| Compound | Space group | System | Theory | Result |
|---|---|---|---|---|
| triclinic ordered Ge0.5Si0.5OsS2 | No. 1 | - | r2SCAN meta-GGA | compression modulus 135 GPa |
| cubic Cs2F6PbTl | No. 225 | - | r2SCAN+rVV10 | spin polarization P of the electric current (P < 0 for minority spin) 0.00 %; rms electron velocity at the Fermi level 4.05 10⁵ m/s; lowest intraband plasma frequency over all polarization directions 2.23 eV; resistivity–mean free path product 41.4 10⁻¹⁶ Ω m²; product of bulk resistivity and mean free path along the most favourable axis 41.4 10⁻¹⁶ Ω m²; resistivity × electron MFP, worst axis 41.4 10⁻¹⁶ Ω m² |
| LiNb13O33 | C2/m | - | r2SCAN meta-GGA | magnetization M 0.00 μB per atom |
| tetragonal BiHgNaSr | No. 131 | temperature: 300, bands: hse06, carriers: holes, doping: 19 | AMSET without the carriers' screening of phonons (r2SCAN's bands fitted to HSE06's, without spin-orbit coupling) | hole mobility at room temperature (AMSET) 210 cm² V⁻¹ s⁻¹; second-best-axis μp at room temperature computed with AMSET 300 cm² V⁻¹ s⁻¹; polar optical phonon (POP) fraction of intrinsic hole scattering at room temperature 95 %; inverse hole lifetime due to polar phonons in the impurity-free crystal at room temperature 36.9 per ps; μh (p = 10¹⁹ cm⁻³, 300 K, AMSET) 161 cm² V⁻¹ s⁻¹; AMSET electrical conductivity at room temperature for a hole concentration of 10¹⁹ cm⁻³ 257 S/cm |
| CrTiO2N | Cc | - | r2SCAN meta-GGA | heat of formation -2.28 eV atom⁻¹ |
| tetragonal BiLiS4Si | No. 125 | (110) surface plane | r2SCAN+rVV10 | surface energy 0.28 J m-2 |
| Na2In2Sb7As | P21/m | temperature: 600, bands: hse06, carriers: electrons, doping: 19 | r2SCAN's bands fitted to HSE06's (with spin-orbit coupling) | Eg used (HSE06+SOC) 0.72 eV |
| orthorhombic thionyl difluoride (SOF2) | No. 31 | (201) surface plane | r2SCAN+rVV10 | surface energy 0.16 J m-2 |